Relaxed structures from a DFT study of an O vacancy near the interface of amorphous SiO2 on β-Ga2O3(-201)

They can include metastable forms and reference structures, such as a clean host or a free molecule. Learned potentials proposed many of the starting structures, and made any amorphous part.

A periodic cell (Ga60O155Si33, charge +2), relaxed in r2SCAN:
248
Lattice="10.5862 0 0 0.3246 10.5813 0 0 0 27.0751" pbc="T T T"
O 5.84 7.611 0.143
Ga 3.908 6.993 0.275
Ga 8.014 0.725 0.402
Ga 10.297 2.989 0.691
Ga 1.798 4.842 0.748
O 3.552 5.278 0.81
O 9.788 1.218 0.871
O 8.086 9.514 0.876
O 9.021 6.677 1.071
O 1.433 3.148 1.243
Ga 6.392 8.997 1.234
O 10.8 9.008 1.243
O 2.052 0.452 1.267
O 6.922 1.778 1.386
O 3.003 8.12 1.404
O 4.12 2.499 1.496
O 6.343 4.672 1.499
O 5.104 10.215 1.475
O 9.076 3.987 1.57
O 0.836 6.103 1.653
Ga 4.587 4.194 2.244
Ga 9.073 8.499 2.184
Ga 0.148 0.166 2.33
Ga 5.319 1.31 2.333
Ga 7.474 3.321 2.33
Ga 3.512 9.731 2.438
Ga 2.494 2.196 2.488
Ga 1.449 7.644 2.49
Ga 9.738 5.535 2.578
Ga 6.677 6.131 2.574
O 7.084 7.995 2.786
O 9.518 10.082 3.243
O 0.811 1.586 3.368
O 3.031 3.78 3.434
O 5.041 5.815 3.36
O 10.047 7.359 3.419
O 1.713 9.392 3.353
O 3.527 0.828 3.476
O 5.818 2.981 3.455
O 6.408 0.119 3.553
O 8.566 2.308 3.627
O 8.035 5.346 3.564
O 4.526 8.61 3.638
O 0.175 4.429 3.729
O 2.316 6.585 3.778
Ga 8.056 0.639 4.183
Ga 10.239 2.744 4.242
Ga 6.16 9.127 4.246
Ga 1.869 4.873 4.293
Ga 4.012 6.974 4.301
Ga 3.432 0.972 5.345
Ga 5.616 3.116 5.287
Ga 9.957 7.364 5.311
Ga 1.554 9.465 5.268
Ga 7.832 5.235 5.425
O 5.14 1.419 5.841
O 3.248 9.859 5.837
O 7.316 3.548 5.873
O 9.53 5.682 5.919
O 1.059 7.795 5.854
O 0.052 0.075 6.009
O 7.901 0.733 6.044
O 6.589 6.44 6.009
O 8.723 8.542 5.97
O 2.265 2.178 6.078
O 10.104 2.844 6.094
O 4.449 4.288 6.074
O 1.698 4.947 6.133
O 3.855 7.066 6.125
O 6.028 9.187 6.061
Ga 9.397 10.057 7.045
Ga 6.113 0.383 7.137
Ga 0.712 1.582 7.102
Ga 8.32 2.469 7.105
Ga 2.912 3.69 7.139
Ga 5.06 5.815 7.118
Ga 2.089 6.693 7.128
Ga 7.206 7.949 7.104
Ga 4.238 8.827 7.148
Ga 10.533 4.565 7.16
O 9.508 1.22 8.091
O 3.293 5.429 8.127
O 5.461 7.572 8.092
O 2.693 8.225 8.127
O 7.623 9.686 8.078
O 4.867 10.38 8.105
O 6.791 1.886 8.17
O 1.114 3.316 8.17
O 8.96 3.973 8.17
O 0.559 6.101 8.165
O 10.425 8.957 8.234
O 1.72 0.491 8.314
O 6.119 4.728 8.298
O 8.263 6.824 8.269
O 3.94 2.612 8.359
Ga 9.941 7.296 8.848
Ga 7.784 5.167 8.923
Ga 1.515 9.407 8.886
Ga 3.389 0.955 8.991
Ga 5.611 3.076 8.963
Ga 9.362 1.298 9.938
Ga 3.13 5.507 9.989
Ga 5.276 7.666 9.967
Ga 7.438 9.796 9.963
Ga 0.953 3.395 10.056
O 4.832 5.956 10.447
O 7.007 8.063 10.404
O 9.169 10.201 10.407
O 0.429 1.731 10.583
O 2.637 3.851 10.598
O 9.817 7.286 10.694
O 4.19 8.906 10.695
O 1.321 9.397 10.714
O 5.977 0.334 10.823
O 3.155 1.124 10.798
O 5.617 3.216 10.809
O 7.654 5.184 10.783
O 2.038 6.745 10.79
O 10.348 4.547 10.922
O 8.326 2.245 11.238
Ga 7.971 7.011 11.63
Ga 10.224 9.133 11.635
Ga 0.489 6.147 11.691
Ga 5.737 4.907 11.772
Ga 2.708 8.343 11.762
Ga 1.493 0.667 11.922
Ga 6.426 1.817 11.964
Ga 3.548 2.764 11.999
Ga 8.767 4.095 11.977
Ga 4.678 10.418 11.984
O 8.647 8.609 12.492
O 6.361 6.437 12.644
O 10.387 0.128 12.664
O 2.946 9.976 12.71
O 4.77 1.562 12.79
O 4.19 4.401 12.782
O 0.678 7.801 12.841
Ga 9.119 1.366 12.902
O 1.935 2.279 12.931
O 1.398 5.115 13.019
O 8.951 5.894 12.95
O 3.654 7.266 13.04
O 7.026 3.601 13.094
O 5.694 9.329 13.228
O 7.479 0.704 13.338
O 9.68 3.054 13.347
Ga 3.081 5.648 13.551
Ga 7.476 9.471 13.563
Ga 0.832 3.491 13.744
Ga 5.389 7.584 13.777
Si 8.378 6.489 14.43
Si 0.522 7.796 14.472
O 7.37 7.784 14.563
Si 6.977 3.749 14.745
O 0.802 9.3 14.953
O 7.734 5.151 15.141
O 1.658 6.81 15.079
O 9.757 7.107 15.066
O 5.418 3.772 15.205
O 7.6 2.45 15.526
O 0.691 4.137 15.465
O 4.842 7.107 15.458
O 3.113 5.041 15.571
O 9.127 0.211 15.659
Si 1.487 5.434 15.939
Si 4.133 3.865 16.14
Si 0.386 10.331 16.106
O 3.117 2.619 16.202
O 0.979 1.086 16.275
Si 7.993 1.142 16.385
O 6.74 0.238 16.909
Si 4.8 7.807 16.869
O 3.808 9.106 16.99
Si 2.05 1.905 17.187
O 6.293 8.322 17.321
O 0.967 5.887 17.388
O 0.519 9.46 17.458
O 4.639 4.208 17.634
O 8.802 1.603 17.706
O 4.199 6.774 18.024
O 2.973 0.946 18.073
Si 6.662 9.706 18.057
O 8.278 4.145 18.17
O 1.348 2.895 18.299
Si 3.746 10.018 18.332
Si 4.895 5.454 18.615
O 9.138 6.457 18.726
Si 8.476 2.692 18.814
O 6.436 5.878 18.798
Si 10.764 6.243 18.753
O 5.289 10.094 18.889
Si 0.966 9.166 18.98
Si 7.944 5.43 19.098
O 7.92 9.512 19.079
O 2.537 9.449 19.28
O 0.759 7.61 19.352
O 7.08 2.348 19.575
Si 0.611 3.38 19.658
O 0.498 4.988 19.727
O 9.741 2.705 19.818
O 10.507 10.093 19.824
O 4.259 4.902 20.034
Si 8.965 9.825 20.276
O 7.92 5.029 20.681
O 8.081 0.521 21.096
Si 7.001 1.693 21.051
O 1.342 2.993 21.067
O 5.483 1.14 21.233
O 9.108 8.629 21.367
Si 4.26 4.513 21.572
O 2.899 0.168 21.736
O 3.693 2.789 22.042
Si 4.167 1.121 22.131
O 7.359 2.857 22.129
Si 7.293 4.48 22.062
O 5.671 4.797 22.229
O 2.854 4.956 22.266
Si 2.116 3.498 22.355
O 0.93 9.005 22.582
Si 9.856 8.804 22.798
Si 2.217 9.985 22.867
O 8.067 5.206 23.252
O 9.251 10.15 23.485
O 1.262 0.691 23.575
O 4.573 0.83 23.659
O 9.378 7.506 23.654
O 1.407 3.212 23.761
O 3.308 9.345 23.883
Si 8.287 6.451 24.261
Si 0.808 1.88 24.521
O 6.816 7.052 24.602
O 9.804 1.768 24.692
Si 4.453 10.215 24.677
Si 8.949 0.358 24.893
O 5.662 9.24 25.073
O 4.188 7.01 25.53
Si 5.655 7.676 25.514
O 8.822 5.881 25.648
O 7.638 0.799 25.686
O 9.966 9.83 25.875
O 3.626 0.35 26.031
O 1.427 1.698 26.011
O 0.309 7.356 26.304
O 1.839 9.563 26.289
Si 2.172 0.407 26.71
O 0.199 4.718 26.725
Si 0.419 8.917 26.672
Si 9.895 6.149 26.815

A periodic cell (Ga60O155Si33), relaxed in r2SCAN:
248
Lattice="10.5862 0 0 0.3246 10.5813 0 0 0 27.0751" pbc="T T T"
O 5.857 7.358 0.278
Ga 8.004 0.64 0.356
Ga 3.891 6.869 0.355
Ga 10.3 2.9 0.606
Ga 1.775 4.762 0.736
O 9.768 1.141 0.868
O 3.528 5.164 0.889
O 8.058 9.435 0.854
O 9.011 6.587 1.044
Ga 6.364 8.9 1.176
O 10.774 8.932 1.246
O 2.039 0.41 1.25
O 1.403 3.08 1.259
O 6.924 1.687 1.375
O 2.98 8.044 1.422
O 4.115 2.418 1.493
O 9.091 3.89 1.543
O 6.339 4.572 1.473
O 5.093 10.129 1.457
O 0.836 6.025 1.666
Ga 4.586 4.107 2.249
Ga 9.047 8.443 2.175
Ga 0.131 0.11 2.306
Ga 5.316 1.227 2.309
Ga 7.478 3.243 2.29
Ga 3.493 9.666 2.415
Ga 2.482 2.118 2.468
Ga 9.732 5.456 2.537
Ga 6.675 6.076 2.482
Ga 1.416 7.581 2.495
O 7.087 7.941 2.782
O 9.499 10.027 3.237
O 5.056 5.757 3.334
O 1.695 9.339 3.345
O 0.801 1.511 3.379
O 5.816 2.92 3.442
O 10.042 7.305 3.402
O 3.516 0.758 3.464
O 3.03 3.685 3.46
O 8.026 5.3 3.518
O 6.381 0.076 3.562
O 8.548 2.261 3.628
O 4.51 8.559 3.637
O 0.158 4.378 3.734
O 2.311 6.525 3.782
Ga 8.037 0.589 4.165
Ga 10.231 2.686 4.221
Ga 6.163 9.054 4.219
Ga 1.863 4.808 4.273
Ga 4.017 6.91 4.276
Ga 1.544 9.44 5.248
Ga 3.424 0.943 5.321
Ga 5.61 3.087 5.265
Ga 9.951 7.331 5.287
Ga 7.821 5.209 5.372
O 5.124 1.401 5.841
O 1.049 7.77 5.845
O 3.233 9.838 5.836
O 7.306 3.53 5.865
O 9.511 5.656 5.908
O 0.05 0.049 6.011
O 7.894 0.709 6.035
O 6.591 6.413 5.998
O 8.727 8.515 5.965
O 6.023 9.16 6.046
O 2.265 2.149 6.079
O 10.098 2.816 6.083
O 4.451 4.263 6.067
O 1.693 4.916 6.12
O 3.856 7.035 6.106
Ga 9.393 10.037 7.036
Ga 6.111 0.361 7.114
Ga 0.708 1.562 7.094
Ga 8.317 2.451 7.088
Ga 2.911 3.669 7.127
Ga 10.528 4.542 7.136
Ga 5.062 5.792 7.103
Ga 2.089 6.668 7.102
Ga 7.206 7.926 7.086
Ga 4.241 8.803 7.12
O 9.507 1.21 8.086
O 3.292 5.412 8.117
O 0.555 6.08 8.146
O 5.461 7.552 8.078
O 2.694 8.202 8.108
O 7.623 9.671 8.064
O 4.868 10.358 8.095
O 6.788 1.869 8.161
O 1.114 3.304 8.162
O 8.96 3.951 8.167
O 10.424 8.942 8.229
O 1.72 0.478 8.311
O 6.118 4.714 8.295
O 8.261 6.812 8.266
O 3.94 2.6 8.357
Ga 9.944 7.278 8.833
Ga 7.786 5.152 8.912
Ga 1.519 9.389 8.864
Ga 3.393 0.938 8.976
Ga 5.613 3.061 8.958
Ga 9.36 1.323 9.935
Ga 5.276 7.674 9.949
Ga 7.437 9.814 9.944
Ga 0.958 3.413 10.045
Ga 3.13 5.521 9.978
O 4.833 5.965 10.438
O 7.004 8.082 10.387
O 9.167 10.223 10.387
O 0.433 1.75 10.572
O 2.643 3.865 10.593
O 9.821 7.298 10.681
O 4.186 8.922 10.663
O 1.321 9.412 10.694
O 5.979 0.366 10.794
O 3.158 1.139 10.785
O 5.626 3.233 10.805
O 7.664 5.196 10.773
O 2.025 6.766 10.751
O 10.356 4.565 10.919
O 8.331 2.27 11.246
Ga 7.981 7.033 11.607
Ga 10.227 9.158 11.613
Ga 0.496 6.168 11.689
Ga 2.701 8.362 11.736
Ga 5.743 4.922 11.775
Ga 1.496 0.693 11.911
Ga 4.675 10.448 11.95
Ga 6.435 1.836 11.958
Ga 3.552 2.796 12.004
Ga 8.772 4.12 11.981
O 8.649 8.642 12.46
O 10.388 0.155 12.642
O 6.371 6.468 12.611
O 2.949 9.995 12.686
O 4.774 1.584 12.774
O 4.198 4.427 12.791
O 0.691 7.842 12.827
Ga 9.129 1.393 12.936
O 1.937 2.304 12.921
O 8.969 5.931 12.937
O 1.425 5.143 13
O 3.657 7.274 12.981
O 7.02 3.653 13.109
O 5.71 9.364 13.166
O 7.48 0.732 13.324
O 9.697 3.085 13.343
Ga 7.486 9.5 13.549
Ga 3.097 5.68 13.59
Ga 0.85 3.531 13.746
Ga 5.387 7.628 13.708
Si 8.401 6.542 14.417
O 7.384 7.828 14.524
Si 0.542 7.857 14.463
Si 6.986 3.817 14.769
O 0.826 9.358 14.942
O 9.77 7.177 15.044
O 7.762 5.215 15.133
O 1.665 6.854 15.06
O 5.446 3.871 15.284
O 0.707 4.197 15.447
O 4.835 7.215 15.379
O 7.637 2.517 15.508
O 9.188 0.333 15.614
O 3.126 5.113 15.568
Si 1.496 5.489 15.952
Si 0.426 10.406 16.098
O 3.164 2.718 16.249
Si 4.16 3.984 16.233
O 1.07 1.122 16.258
Si 8.065 1.239 16.402
Si 4.836 7.965 16.772
O 6.814 0.339 16.919
O 3.864 9.288 16.866
Si 2.087 1.98 17.214
O 6.349 8.454 17.182
O 0.958 5.938 17.382
O 0.469 9.531 17.445
O 8.902 1.7 17.694
O 4.584 4.412 17.713
O 4.222 6.991 17.923
Si 6.707 9.777 18.034
O 3.018 1.04 18.11
O 8.185 4.144 18.196
O 1.313 2.957 18.258
Si 3.771 10.093 18.283
Si 4.85 5.708 18.678
O 9.143 6.433 18.731
O 6.444 6.033 18.75
Si 10.767 6.259 18.78
O 5.314 10.118 18.841
Si 8.496 2.717 18.868
Si 0.954 9.214 18.962
Si 7.895 5.458 19.108
O 7.945 9.543 19.068
O 2.538 9.488 19.166
O 0.742 7.659 19.321
O 7.107 2.226 19.55
Si 0.681 3.41 19.699
O 0.553 5.024 19.742
O 10.507 10.125 19.841
O 9.775 2.778 19.85
O 4.149 5.416 20.073
Si 8.963 9.839 20.308
O 7.868 5.019 20.666
O 1.527 2.948 20.978
Si 6.9 1.637 21.053
O 8.04 0.493 21.157
O 5.42 0.994 21.212
O 9.134 8.587 21.334
Si 4.19 5.783 21.736
O 3.292 10.322 21.819
Si 7.116 4.485 22.016
O 7.194 2.851 22.08
O 5.592 4.93 22.142
Si 4.168 0.816 22.221
Si 2.333 3.334 22.34
O 2.936 4.809 22.315
O 3.525 2.259 22.466
O 0.921 8.814 22.666
Si 9.848 8.678 22.791
Si 2.254 9.736 22.969
O 8.007 5.09 23.228
O 9.234 10.013 23.487
O 4.812 0.322 23.63
O 1.319 0.491 23.638
O 1.334 3.105 23.647
O 9.32 7.385 23.619
O 3.273 9.113 24.082
Si 8.249 6.315 24.221
Si 0.828 1.789 24.422
O 9.813 1.649 24.614
O 6.806 6.944 24.653
Si 4.467 9.995 24.769
Si 8.949 0.274 24.853
O 5.598 9.056 25.431
O 8.817 5.765 25.615
O 4.195 6.772 25.625
Si 5.649 7.451 25.619
O 7.641 0.737 25.652
O 9.938 9.761 25.888
O 3.59 0.34 25.989
O 1.359 1.656 25.991
O 0.289 7.289 26.297
O 1.819 9.509 26.326
Si 2.141 0.38 26.673
O 0.201 4.652 26.71
Si 0.4 8.852 26.667
Si 9.876 6.072 26.77

A periodic cell (Ga60O155Si33, charge +1, net moment 1 μB), relaxed in r2SCAN:
248
Lattice="10.5862 0 0 0.3246 10.5813 0 0 0 27.0751" pbc="T T T"
O 5.853 7.364 0.294
Ga 7.996 0.635 0.363
Ga 3.885 6.864 0.363
Ga 10.29 2.899 0.626
Ga 1.768 4.753 0.748
O 9.763 1.138 0.865
O 3.52 5.16 0.883
O 8.053 9.428 0.858
O 9 6.59 1.053
Ga 6.361 8.902 1.201
O 10.772 8.93 1.245
O 2.033 0.4 1.252
O 1.4 3.07 1.26
O 6.915 1.685 1.374
O 2.972 8.041 1.416
O 4.109 2.414 1.491
O 9.078 3.894 1.544
O 6.334 4.573 1.475
O 5.084 10.126 1.456
O 0.821 6.029 1.651
Ga 9.046 8.437 2.176
Ga 0.127 0.104 2.308
Ga 5.308 1.225 2.311
Ga 7.469 3.239 2.294
Ga 4.582 4.103 2.251
Ga 3.486 9.663 2.419
Ga 2.479 2.113 2.473
Ga 9.724 5.454 2.548
Ga 6.67 6.07 2.493
Ga 1.408 7.577 2.496
O 7.082 7.935 2.792
O 9.495 10.021 3.234
O 5.046 5.756 3.327
O 1.693 9.333 3.344
O 0.796 1.506 3.376
O 5.811 2.914 3.441
O 10.04 7.301 3.403
O 3.514 0.752 3.464
O 3.025 3.683 3.454
O 8.021 5.297 3.524
O 6.383 0.062 3.55
O 8.548 2.253 3.619
O 4.51 8.547 3.626
O 0.159 4.369 3.723
O 2.306 6.514 3.768
Ga 8.035 0.584 4.164
Ga 10.227 2.68 4.222
Ga 6.151 9.053 4.222
Ga 1.86 4.801 4.276
Ga 4.008 6.903 4.275
Ga 3.423 0.937 5.325
Ga 5.609 3.08 5.267
Ga 9.949 7.327 5.291
Ga 1.543 9.434 5.25
Ga 7.819 5.203 5.38
O 5.127 1.39 5.83
O 1.05 7.762 5.835
O 3.235 9.828 5.826
O 7.307 3.521 5.856
O 9.513 5.647 5.899
O 0.046 0.045 6.003
O 7.892 0.702 6.028
O 6.586 6.41 5.989
O 8.721 8.511 5.955
O 6.021 9.151 6.04
O 2.262 2.145 6.07
O 10.097 2.811 6.079
O 4.447 4.258 6.059
O 1.691 4.91 6.117
O 3.852 7.029 6.101
Ga 9.39 10.031 7.032
Ga 6.109 0.357 7.114
Ga 0.705 1.557 7.091
Ga 8.315 2.445 7.086
Ga 2.909 3.663 7.126
Ga 10.526 4.536 7.136
Ga 5.058 5.787 7.1
Ga 2.086 6.662 7.102
Ga 7.203 7.92 7.084
Ga 4.237 8.797 7.12
O 9.505 1.204 8.079
O 3.291 5.406 8.111
O 0.552 6.076 8.139
O 5.458 7.546 8.071
O 2.69 8.197 8.101
O 7.62 9.665 8.057
O 4.864 10.353 8.085
O 6.786 1.864 8.152
O 1.113 3.297 8.157
O 8.956 3.947 8.158
O 10.423 8.934 8.216
O 1.72 0.47 8.299
O 3.94 2.591 8.347
O 6.118 4.706 8.284
O 8.261 6.803 8.254
Ga 9.941 7.273 8.828
Ga 7.783 5.146 8.907
Ga 1.515 9.384 8.859
Ga 3.39 0.932 8.972
Ga 5.611 3.056 8.953
Ga 9.362 1.314 9.93
Ga 5.276 7.666 9.945
Ga 7.438 9.804 9.941
Ga 0.959 3.405 10.043
Ga 3.131 5.514 9.974
O 4.835 5.956 10.43
O 7.005 8.072 10.375
O 9.17 10.212 10.377
O 0.435 1.74 10.563
O 2.646 3.856 10.585
O 2.025 6.758 10.744
O 9.82 7.291 10.674
O 4.185 8.915 10.653
O 1.319 9.404 10.686
O 5.979 0.358 10.784
O 3.158 1.131 10.778
O 5.628 3.225 10.797
O 7.664 5.188 10.766
O 10.356 4.557 10.91
O 8.332 2.262 11.238
Ga 7.981 7.026 11.6
Ga 10.227 9.151 11.608
Ga 0.494 6.161 11.681
Ga 2.7 8.355 11.727
Ga 5.746 4.913 11.767
Ga 1.496 0.686 11.907
Ga 6.436 1.827 11.95
Ga 4.675 10.44 11.942
Ga 3.554 2.786 11.997
Ga 8.774 4.112 11.972
O 8.648 8.635 12.451
O 10.388 0.147 12.636
O 6.373 6.459 12.603
O 2.949 9.987 12.678
O 4.775 1.576 12.767
O 4.201 4.417 12.784
O 0.692 7.834 12.819
Ga 9.13 1.386 12.926
O 1.938 2.296 12.915
O 8.971 5.925 12.929
O 1.422 5.136 12.994
O 3.658 7.268 12.97
O 7.023 3.647 13.099
O 5.711 9.357 13.155
O 7.482 0.726 13.319
O 9.697 3.079 13.336
Ga 7.486 9.494 13.54
Ga 3.096 5.672 13.568
Ga 0.849 3.522 13.737
Ga 5.388 7.621 13.692
Si 8.403 6.537 14.408
Si 0.544 7.848 14.455
O 7.385 7.822 14.517
Si 6.994 3.811 14.757
O 0.831 9.348 14.937
O 9.773 7.169 15.039
O 7.765 5.21 15.127
O 1.668 6.847 15.053
O 5.454 3.862 15.279
O 0.715 4.184 15.443
O 4.836 7.221 15.37
O 7.645 2.514 15.5
O 9.192 0.322 15.615
O 3.133 5.107 15.561
Si 1.501 5.481 15.939
Si 0.431 10.395 16.091
Si 4.164 3.976 16.215
O 1.074 1.112 16.255
O 3.172 2.71 16.255
Si 8.068 1.234 16.391
Si 4.84 7.984 16.75
O 6.815 0.341 16.916
O 3.869 9.304 16.857
Si 2.086 1.974 17.208
O 6.353 8.455 17.179
O 0.974 5.927 17.378
O 0.478 9.523 17.442
O 8.897 1.697 17.691
O 4.595 4.413 17.702
O 4.228 7.007 17.91
Si 6.712 9.78 18.028
O 3.01 1.044 18.125
O 8.168 4.145 18.19
O 1.304 2.952 18.25
Si 3.776 10.098 18.278
Si 4.87 5.722 18.625
O 9.157 6.428 18.726
O 6.45 6.043 18.771
Si 0.197 6.255 18.769
O 5.318 10.119 18.84
Si 8.483 2.714 18.854
Si 0.965 9.207 18.954
Si 7.909 5.461 19.1
O 7.947 9.545 19.067
O 2.551 9.474 19.164
O 0.758 7.651 19.322
O 7.094 2.233 19.548
Si 0.665 3.405 19.681
O 0.566 5.022 19.742
O 9.757 2.79 19.845
O 10.519 10.117 19.839
O 4.146 5.443 20.037
Si 8.973 9.839 20.3
O 7.879 5.027 20.666
Si 6.902 1.627 21.044
O 1.505 2.934 20.969
O 8.055 0.501 21.147
O 5.426 0.979 21.215
O 9.133 8.588 21.332
Si 4.196 5.582 21.664
O 3.292 10.304 21.817
Si 7.162 4.48 22.015
O 7.173 2.854 22.074
O 5.623 4.966 22.143
Si 4.17 0.795 22.216
Si 2.299 3.277 22.334
O 2.933 4.763 22.296
O 3.524 2.247 22.44
O 0.918 8.811 22.674
Si 9.84 8.678 22.792
Si 2.247 9.735 22.975
O 8.01 5.086 23.243
O 9.224 10.011 23.487
O 4.803 0.316 23.631
O 1.331 0.498 23.636
O 1.326 3.095 23.649
O 9.313 7.381 23.617
O 3.278 9.096 24.07
Si 8.251 6.317 24.241
Si 0.819 1.778 24.438
O 9.808 1.638 24.616
O 6.798 6.932 24.658
Si 4.465 9.985 24.774
Si 8.939 0.264 24.86
O 5.603 9.05 25.426
O 8.817 5.767 25.63
O 4.203 6.771 25.635
Si 5.657 7.451 25.644
O 7.634 0.731 25.658
O 9.93 9.748 25.887
O 3.584 0.328 25.987
O 1.361 1.651 25.995
O 0.289 7.282 26.3
O 1.811 9.506 26.317
Si 2.137 0.371 26.678
O 0.196 4.642 26.715
Si 0.396 8.846 26.669
Si 9.879 6.068 26.79
